Calculated properties

- AgWO4 [P-1]: r²SCAN+U G-modulus 40 GPa, Young's modulus of elasticity 106 GPa
- O24Sr8Ti7 [P-1]: r²SCAN+U equilibrium crystal shape (ECS) elongation 1.09, equilibrium crystal shape (ECS) flatness 2.11, percentage area of the main crystallographic form in the equilibrium habit 54 %, weighted surface energy of the Wulff shape 0.86 J m-2, formation energy ΔE_f for a 5 nm crystallite -3.153 eV atom⁻¹, sphericity Ψ of the equilibrium particle shape 0.77
- mullite-type Al4Bi2O9, neutral point defect V_Bi, at the Bi-rich extreme: r2SCAN formation energy E_f 7.23 eV
- TiMo2In2C2 [P63/mmc]: r2SCAN V/N 14.4 Å³/atom
- Ba2GeO6Ti [Fm-3m], (211) face: r2SCAN IP 5.87 eV
- ilmenite-type calcium stannate, ion: Cu, by: interstitial, directions: 1: r²SCAN (on a learned potential's structures, which DFT didn't relax again where its forces were small, with any size correction from that potential's own relaxations) interstitial Cu migration barrier along the lowest-energy path 1.73 eV
- Hf2ZrAlC2 [P63/mmc]: r2SCAN weighted surface energy of the Wulff shape 2.17 J m-2, percentage area of the main crystallographic form in the equilibrium habit 49 %, equilibrium crystal shape (ECS) flatness 1, equilibrium crystal shape (ECS) elongation 1.08, sphericity Ψ of the equilibrium particle shape 0.92, formation energy ΔE_f for a 5 nm crystallite -0.603 eV atom⁻¹
- BaBi3 [Pm-3m]: r2SCAN total magnetic moment per atom 0.00 μ_B/atom
- Cu2FNb7O20Tc [Cm], (11-1) face: r2SCAN surface energy 0.98 J m-2
- CdZn7P16 [C2]: r2SCAN formation energy from the elements -0.31 eV atom⁻¹
- Cs3KO6Te2 [P-1], (100) face: HSE06, as a correction to r²SCAN+rVV10 (remark: about 0.7 eV less on a face of like energy) HSE06-calculated ionization energy (IE) 5.30 eV, HSE06 electron affinity 0.74 eV
- CoNiB2 [P21/m], (102) surface, no spin: r2SCAN surface energy 2.38 J m-2
- La4O4S2Se [Amm2]: r²SCAN+rVV10 V/N 20.3 Å³/atom
- AgCuPd2 [P4/mmm]: r2SCAN D_calc 10.90 g/cm3, signed distance to the hull of all other phases (positive above) 15 meV per atom, crystal binding energy relative to isolated atoms 3.83 eV atom⁻¹, density of states at the Fermi level 0.45 per eV per atom
- AsCuTe [Pnma], (010) face: r²SCAN+rVV10 surface energy 0.53 J m-2
- Ti2Pt2C [P-3m1]: r2SCAN incompressibility 210 GPa
- Cs2Hf2O6Pb [R3]: r2SCAN G-modulus 29 GPa, Young's modulus of elasticity 73 GPa
- Cu3B5O9 [P212121]: r2SCAN D_calc 4.16 g/cm3, signed distance to the hull of all other phases (positive above) 117 meV per atom, crystal binding energy relative to isolated atoms 5.94 eV atom⁻¹
- Al3GePd4 [R3], (01-12) face: r2SCAN surface energy 1.50 J m-2
- Be2MgTe4Zn [Pc], carriers: holes: HSE06 with spin-orbit coupling where it matters, averaged at 300 K, over all directions average hole effective mass (HSE06) 0.53 mₑ
- titanium(IV) nitride [P63/m], point defect He_i: r2SCAN change in total magnetic moment of the cell on adding one He atom 0.00 μ_B
- B2MoTa [C2/m]: PBEsol D_calc 11.66 g/cm3, signed distance to the hull of all other phases (positive above) 15 meV per atom, density of states at the Fermi level 0.41 per eV per atom
- COSc2 [R-3m], (0001) face: r2SCAN surface energy 2.05 J m-2
- Pd2Y [Fd-3m], (210) face: r2SCAN surface energy 1.40 J m-2
- CdSSe [P213]: r2SCAN computed E_g 1.27 eV
- O22Re2W5 [C2]: r²SCAN+U+rVV10 computed band gap in the presence of spin-orbit coupling 2.46 eV
- GaNi2O4 [Fd-3m], (100) face: r2SCAN r2SCAN E_ads(H2, molecular) -0.11 eV
- Al2C5Y4 [P2/m]: r2SCAN total magnetic moment per atom 0.00 μ_B/atom
- Bi7Cs3O9Te3 [P63cm]: r2SCAN D_calc 5.51 g/cm3, signed distance to the hull of all other phases (positive above) 76 meV per atom, crystal binding energy relative to isolated atoms 3.41 eV atom⁻¹
- AlInO3 [R3c]: HSE06 formation energy from the elements -2.33 eV atom⁻¹
- Br48Cu8MoTl23 [P-1]: r²SCAN+U+rVV10 (remark: the magnetic order is undecided) maximum magnetic moment on an individual atom 2.29 μ_B, magnetization 0.01 T, magnetic energy difference ΔE = E_other − E_FM (lowest-energy other order) 0.0 meV per magnetic atom
- magnesium selenide [P63/mmc]: r²SCAN+rVV10 formation energy from the elements -1.41 eV atom⁻¹; vs experiment: MgSe (phase not stated): formation enthalpy = -65.2 kcal/mol (298 K)